{"formula": "B2C12Cs", "sg": "P6/m", "xc": "DFT-r2SCAN", "computed Eg [eV]": 0.0}
{"formula": "MoO3 (molybdenum trioxide)", "sg": "I23", "case": "Cu(i)", "xc": "SCAN", "remark": "in a cell of 16 atoms", "relaxation volume Ω_rel of an interstitial copper atom [Å³]": -7.8}
{"formula": "Co2FeTi", "sg": "P4/mmm", "case": "(111) surface plane", "xc": "DFT-r2SCAN", "surface formation energy [J/m²]": 2.7}
{"formula": "DyPt3Si2", "sg": "C2/m", "case": "(001) surface plane", "xc": "DFT-r2SCAN", "surface formation energy [J/m²]": 1.6}
{"formula": "GaLa2Pd", "sg": "Pmmn", "xc": "DFT-r2SCAN", "volume per atom [Å³/atom]": 27}
{"formula": "Co2RhPt", "sg": "P2/m", "xc": "DFT-r2SCAN", "formation energy per atom [eV per atom]": -0.1}
{"formula": "Al2GeO5", "sg": "C2/c", "xc": "DFT-r2SCAN", "computed Eg [eV]": 5.0}
{"formula": "C6KNa5O12", "sg": "P-1", "xc": "r2SCAN+rVV10", "net magnetic moment μ [μ_B/atom]": 0.0}
{"formula": "TaNbCu2Al2", "sg": "Amm2", "xc": "DFT-r2SCAN", "volume per atom [Å³/atom]": 14}
{"formula": "Cs24O7Te4", "sg": "Pm", "xc": "r2SCAN+rVV10", "formation energy per atom [eV per atom]": -1.1}
{"formula": "CaLu2O4", "sg": "Cmcm", "xc": "DFT-r2SCAN", "computed Eg [eV]": 3.5}
{"formula": "In5Mg3Te12Tl", "sg": "I-4", "xc": "DFT-HSE06", "computed Eg [eV]": 1.3}